DFT results

At the r2SCAN+rVV10 level, the Mössbauer signal from 121Sb nuclei in Ba₈Sb₃AsBr₄ (R3̄m) shows an isomer shift against InSb (Sb) of 1.17 mm/s, a quadrupole coupling (Sb) of -2.34 mm/s, a field gradient Vzz (Sb) of 5.34 ×10²¹ V/m² and a field gradient's asymmetry (Sb) of 0.24.
At the r2SCAN+rVV10 level, the 121Sb Mössbauer spectrum of Sb2SeS2 (R-3m) shows an isomer shift against InSb (Sb) of -7.69 mm/s, a quadrupole coupling (Sb) of 0.28 mm/s, a field gradient Vzz (Sb) of -0.64 ×10²¹ V/m² and a field gradient's asymmetry (Sb) of 0.00.
At the r2SCAN meta-GGA level, the 121Sb Mössbauer spectrum of Sc3Hf2Sb3 (P63/mcm) shows an isomer shift against InSb (Sb) of 2.00 mm/s, a quadrupole coupling (Sb) of -2.27 mm/s, a field gradient Vzz (Sb) of 5.18 ×10²¹ V/m² and a field gradient's asymmetry (Sb) of 0.10.
According to r2SCAN meta-GGA, the 121Sb Mössbauer spectrum of ZrSb2 (I4/mcm) has an isomer shift against InSb (Sb) of -0.02 mm/s, a quadrupole coupling (Sb) of 8.57 mm/s, a field gradient Vzz (Sb) of -19.5 ×10²¹ V/m² and a field gradient's asymmetry (Sb) of 0.81.
According to r2SCAN meta-GGA, the Mössbauer signal from 121Sb nuclei in Mn₂Cm₃Sb₃O₁₄ (R3̄m) has an isomer shift against InSb (Sb) of 7.93 mm/s, a quadrupole coupling (Sb) of 6.26 mm/s, a field gradient Vzz (Sb) of -14.3 ×10²¹ V/m² and a field gradient's asymmetry (Sb) of 0.09.
At the r2SCAN meta-GGA level, the Mössbauer signal from 121Sb nuclei in CdSb₂O₆ (P3̄1m) shows an isomer shift against InSb (Sb) of 7.97 mm/s, a quadrupole coupling (Sb) of -2.46 mm/s, a field gradient Vzz (Sb) of 5.61 ×10²¹ V/m² and a field gradient's asymmetry (Sb) of 0.00.
According to r2SCAN+rVV10, the Mössbauer signal from 121Sb nuclei in Ba₄BiSbO (I4mm) has an isomer shift against InSb (Sb) of 1.29 mm/s, a quadrupole coupling (Sb) of 1.11 mm/s, a field gradient Vzz (Sb) of -2.53 ×10²¹ V/m² and a field gradient's asymmetry (Sb) of 0.00.
According to r2SCAN meta-GGA, the 121Sb Mössbauer spectrum of Dy3SbO3 (C2/m) has an isomer shift against InSb (Sb) of 1.46 mm/s, a quadrupole coupling (Sb) of -1.68 mm/s, a field gradient Vzz (Sb) of 3.83 ×10²¹ V/m² and a field gradient's asymmetry (Sb) of 0.33.
At the r2SCAN+rVV10 level, the Mössbauer signal from 121Sb nuclei in Hg₃Sb₂At₂ (P1̄) shows an isomer shift against InSb (Sb) of -2.20 mm/s, a quadrupole coupling (Sb) of 7.82 mm/s, a field gradient Vzz (Sb) of -17.8 ×10²¹ V/m² and a field gradient's asymmetry (Sb) of 0.74.
At the r2SCAN+rVV10 level, the Mössbauer signal from 121Sb nuclei in CsSbO₃ (R3̄) shows an isomer shift against InSb (Sb) of 7.61 mm/s, a quadrupole coupling (Sb) of -0.58 mm/s, a field gradient Vzz (Sb) of 1.32 ×10²¹ V/m² and a field gradient's asymmetry (Sb) of 0.00.
At the r2SCAN+rVV10 level, the 121Sb Mössbauer spectrum of Cs2NaYSb2 (Ibam) shows an isomer shift against InSb (Sb) of 1.18 mm/s, a quadrupole coupling (Sb) of -4.38 mm/s, a field gradient Vzz (Sb) of 9.99 ×10²¹ V/m² and a field gradient's asymmetry (Sb) of 0.24.
According to r2SCAN+rVV10, the Mössbauer signal from 121Sb nuclei in GaSbS (Cmc2₁) has an isomer shift against InSb (Sb) of -2.65 mm/s, a quadrupole coupling (Sb) of 5.02 mm/s, a field gradient Vzz (Sb) of -11.4 ×10²¹ V/m² and a field gradient's asymmetry (Sb) of 0.64.
At the r2SCAN+rVV10 level, the Mössbauer signal from 121Sb nuclei in La₃IrSb (Pnma) shows an isomer shift against InSb (Sb) of 1.33 mm/s, a quadrupole coupling (Sb) of 0.93 mm/s, a field gradient Vzz (Sb) of -2.12 ×10²¹ V/m² and a field gradient's asymmetry (Sb) of 0.01.
According to r2SCAN+rVV10, the Mössbauer signal from 121Sb nuclei in Cs₃SbO₃ (P2₁3) has an isomer shift against InSb (Sb) of 1.25 mm/s, a quadrupole coupling (Sb) of 11.63 mm/s, a field gradient Vzz (Sb) of -26.5 ×10²¹ V/m² and a field gradient's asymmetry (Sb) of 0.00.
According to r2SCAN meta-GGA, the Mössbauer signal from 121Sb nuclei in Pd₃SbTe (Pmc2₁) has an isomer shift against InSb (Sb) of -0.23 mm/s, a quadrupole coupling (Sb) of -7.27 mm/s, a field gradient Vzz (Sb) of 16.6 ×10²¹ V/m² and a field gradient's asymmetry (Sb) of 0.17.
According to r2SCAN meta-GGA, the Mössbauer signal from 121Sb nuclei in NdRu₄Sb₁₂ (Im3̄) has an isomer shift against InSb (Sb) of -0.29 mm/s, a quadrupole coupling (Sb) of 8.38 mm/s, a field gradient Vzz (Sb) of -19.1 ×10²¹ V/m² and a field gradient's asymmetry (Sb) of 0.42.
At the r2SCAN+rVV10 level, the Mössbauer signal from 121Sb nuclei in Zr₃Bi₂Sb (Cmcm) shows an isomer shift against InSb (Sb) of 1.69 mm/s, a quadrupole coupling (Sb) of 0.68 mm/s, a field gradient Vzz (Sb) of -1.54 ×10²¹ V/m² and a field gradient's asymmetry (Sb) of 0.60.
At the r2SCAN meta-GGA level, the Mössbauer signal from 121Sb nuclei in Ba₄GaSbO₈ (Cmmm) shows an isomer shift against InSb (Sb) of 7.70 mm/s, a quadrupole coupling (Sb) of 1.81 mm/s, a field gradient Vzz (Sb) of -4.12 ×10²¹ V/m² and a field gradient's asymmetry (Sb) of 0.04.
At the r2SCAN meta-GGA level, the Mössbauer signal from 121Sb nuclei in Ba₂Pt₆GaSb (C2/m) shows an isomer shift against InSb (Sb) of 2.63 mm/s, a quadrupole coupling (Sb) of 1.99 mm/s, a field gradient Vzz (Sb) of -4.53 ×10²¹ V/m² and a field gradient's asymmetry (Sb) of 0.54.
According to r2SCAN meta-GGA, the Mössbauer signal from 121Sb nuclei in Sr₂Zn₂Sb₂O (P6₃/mmc) has an isomer shift against InSb (Sb) of 1.55 mm/s, a quadrupole coupling (Sb) of 6.01 mm/s, a field gradient Vzz (Sb) of -13.7 ×10²¹ V/m² and a field gradient's asymmetry (Sb) of 0.00.
According to r2SCAN meta-GGA, the Mössbauer signal from 121Sb nuclei in ZnCo₂SbO₆ (P1) has an isomer shift against InSb (Sb) of 7.15 mm/s, a quadrupole coupling (Sb) of -2.39 mm/s, a field gradient Vzz (Sb) of 5.44 ×10²¹ V/m² and a field gradient's asymmetry (Sb) of 0.34.
At the r2SCAN meta-GGA level, the Mössbauer signal from 121Sb nuclei in Sc₁₂Co₅Sb (Immm) shows an isomer shift against InSb (Sb) of 1.87 mm/s, a quadrupole coupling (Sb) of 1.85 mm/s, a field gradient Vzz (Sb) of -4.21 ×10²¹ V/m² and a field gradient's asymmetry (Sb) of 0.68.
According to r2SCAN+rVV10, the Mössbauer signal from 121Sb nuclei in Hf₂SbSe₆ (C2/m) has an isomer shift against InSb (Sb) of -3.46 mm/s, a quadrupole coupling (Sb) of -2.43 mm/s, a field gradient Vzz (Sb) of 5.55 ×10²¹ V/m² and a field gradient's asymmetry (Sb) of 0.15.
According to r2SCAN+rVV10, the Mössbauer signal from 121Sb nuclei in CaSb₂F₁₂ (C2) has an isomer shift against InSb (Sb) of 9.82 mm/s, a quadrupole coupling (Sb) of -2.35 mm/s, a field gradient Vzz (Sb) of 5.35 ×10²¹ V/m² and a field gradient's asymmetry (Sb) of 0.25.